Crystal, Symmetry, Case, experimental value, Method, Remark, Result
InNbC2, P6_3mc, -, -, DFT-PBEsol, -, heat of formation 0.54 eV per atom
Ba2TiSnO6, P4/mmm, "-2.4% equibiaxial strain in (100), other strain components zero", -, DFT-HSE06, -, computed minimum vertical band gap 3.565 eV
ThAl2C, R-3m, -, -, DFT-PBEsol, doubtful: it relaxed to a cell whose proportions differ from the given one's by over 8%, mean atomic volume 18.5 Å3/atom
CoPt3Si4, Pm, -, -, DFT-PBEsol, -, mean atomic volume 14.0 Å3/atom
dicopper sulfide (Cu2S), Pn-3m, -, "Cu2S (α, orthorhombic): hole mass = 1.8 m_e", DFT-PBEsol, -, hole eff. mass (directional harmonic avg.) 0.469 m₀
Ti2V2CN, C2/m, +1% biaxial strain in the (001) plane, -, GFN1-xTB (tight binding), -, ΔE vs. the undeformed cell 2.361 meV/atom; ⟨σ∥⟩ (tension positive) 2.844 GPa
FePtNi2, R-3m, under uniaxial strain of -0.5% in the [0001] direction, -, DFT-PBEsol, -, computed VBM–CBM gap 0.00 eV
Ga5AlN6, P3m1, -, -, DFT-PBE, -, computed VBM–CBM gap 1.97 eV
ZnCdSi2O6, Cm, "biaxial ε∥ = -0.75%, (010) plane", -, DFT-PBEsol, -, electron effective mass m* 0.31 m₀
Fe3CoPdNi, Amm2, -, -, DFT-PBEsol, -, unit-cell edge length a 3.565 Å; lattice parameter b 3.639 Å; c-axis lattice parameter 10.75 Å; D_calc 9.326 g/cm3; mean NN distance 2.484 Å; minimum distance from Pd to its nearest neighbors 2.547 Å
ordered MoS1.5Se0.5, P-3m1, -, -, optB88-vdW, doubtful: it includes the strain energy of another functional's geometry, heat of formation -0.98 eV per atom
AgCuAl2, Cm, under uniaxial strain of +0.8% in the [001] direction, -, DFT-PBE, -, mean atomic volume 15.4 Å3/atom
GePbCSn, R3m, -, -, rev-vdW-DF2, -, heat of formation 0.81 eV per atom
Ta2VC3, P-3m1, -, -, DFT-PBE, -, density of states N(E) averaged over approximately EF ± 0.2 eV 0.406 states/eV per atom
hexagonal cadmium(II) telluride, P6_3mc, "biaxial ε∥ = +1.6%, (0001) plane", -, Stillinger-Weber (force field), -, lowest ω_opt(Γ) (< 0 if imaginary) 47.47 cm⁻¹
MgNiPBr, Pmm2, -, -, DFT-PBE, doubtful: it includes the strain energy of another functional's geometry, heat of formation -0.34 eV per atom